Simulation summary

Within DD-r²SCAN, a scandium–vacancy defect pair (Sc_Hf–V_O) in monoclinic HfO2 in P21/c (at the O site with 4 Hf neighbors (average distance 2.20 Å), spin moment 1 μB in the 0 charge state and 0 μB in the -1 charge state, with the 0 charge state in a metastable structure) (remark: the host also self-traps holes; such values missed their lab check) is found to have a vertical emission energy for radiative hole capture at charge state -1 of 3.50 eV and a vertical photoionization energy for hole emission from charge state 0 of 5.51 eV. A Zn atom (bonded to 5 O; 3.40 Å from the defect) at interstitial H (charge -1; as a hydroxyl; nearest metals Zn at 2.5 Å, Zn at 2.6 Å, Zn at 2.7 Å, Zn at 2.8 Å and Zn at 2.9 Å) in amorphous Ga-Zn oxide (Ga:Zn = 1:5) was studied in DFT (r2SCAN) (remark: such values missed their lab check; a learned potential made the glass; metals trap two of the electrons, and in HSE06 such forms are almost never as stable as charge +1; includes a lasting rearrangement of the glass; the sign means little, as η is near 1), where its ⁶⁷Zn NMR quadrupolar coupling parameter C_Q equals -19.4 MHz and its electric-field-gradient (EFG) asymmetry η equals 0.95.